## Na2PdIBr6 (P1)
r²SCAN+rVV10 results
hole mass (at 20° from the normal to the ab plane): 1.9 m_e
hole mass (at 20° from a): 2.2 m_e
hole mass (at 25° from b): 2.7 m_e

## cubic perovskite RbYbF3
r²SCAN results
states at the Fermi level: 0.66 per eV per atom

## TlNbO3 (R-3)
r²SCAN+rVV10 results
calculated band gap: 2.56 eV

## Hg3(AsO4)Br (P213)
r²SCAN results
field gradient Vzz (As): -4.58 ×10²¹ V/m²
field gradient's asymmetry (As): 0.00
quadrupole coupling size (As): 34.5 MHz
highest NQR line (As): 17.2 MHz
field gradient Vzz (Br): -4.66 ×10²¹ V/m²
field gradient's asymmetry (Br): 0.00

## hexagonal FeScO3
r²SCAN+U shifted to the HSE06 gap results
onset of direct absorption at 1 per μm: 3.05 eV
calculated onset above band gap: 0.02 eV
onset of direct absorption at 10 per μm: 4.35 eV
direct absorption at 589 nm: 0.00 per μm
efficiency of an ideal solar cell 0.5 μm thick by direct absorption: 4.0 %

## Fe23O25 (P-1)
r²SCAN+U results
bulk over shear modulus: 2.52
longitudinal sound speed: 6.80 km/s
transverse sound speed: 3.47 km/s
mean sound speed: 3.89 km/s
Debye temperature: 531 K
minimum lattice thermal conductivity: 1.6 W/(m K)
observed: Fe0.92O (alloy, rock salt, Fm-3m): longitudinal speed of sound 6.538 km/s (298 K, Hill average of single-crystal constants, resonance), transverse speed of sound 2.849 km/s (298 K, Hill average of single-crystal constants, resonance), Debye temperature 440.8 K (single crystal, 298 K, from elastic constants, Hill average from single-crystal constants)

## YCuAu (Cmcm)
r²SCAN results
elastic constant (C44): 30.5 GPa
elastic constant (C55): 54.5 GPa
elastic constant (C66): 20.7 GPa

## Y2RuRh3Si4 (P-4m2)
r²SCAN results
states at the Fermi level: 0.37 per eV per atom